- monoclinic Ag3Cu3Sn2 intermetallic (space group Pm, no. 6), neutral V(Ag) (site 2 of 3), 32-atom supercell, elemental reference states: DFT (PBE) (remark: doubtful: it includes the strain energy of another functional's geometry) formation energy -0.11 eV
- diamond-cubic Ge (space group Fd-3m), neutral Cu interstitial, 32-atom cell, from the pure elements: DFT (PBE) (remark: doubtful) formation energy 1.63 eV
- orthorhombic indium aluminum antimonide InAl3Sb4 (space group Amm2, no. 38), neutral Al(In), 32-atom supercell, elemental reference states: PET-OMat-S (machine-learned potential) formation energy -0.16 eV
- monoclinic NiPO3 (space group C2/m, no. 12), neutral Ni(P), 30-atom supercell, elemental reference states: DFT-LDA (remark: not the ground state; doubtful: it includes the strain energy of another functional's geometry) formation energy 1.89 eV
- hexagonal barium platinum antimonide BaPtSb (space group P-6m2, no. 187), neutral V(Sb), 24-atom supercell, elemental reference states: PET-OMat-S (machine-learned potential) formation energy 2.41 eV
- triclinic Ge11Si3 (space group P1, no. 1), neutral Si(i), silicon-rich, 42 atoms/cell: DFT (PBE) (remark: doubtful: it includes the strain energy of another functional's geometry) formation energy 3.92 eV
- cubic BaSrHfTiO6 (space group F-43m, no. 216), neutral Sr(Ba), 40-atom supercell, elemental reference states: SevenNet-l3i5 (machine-learned potential) formation energy -0.16 eV
- trigonal Si3CGe2 (space group P3m1, no. 156), neutral V(Ge) (site 2 of 2), 24-atom supercell, elemental reference states: MACE-MPA-0 (machine-learned potential) formation energy 1.23 eV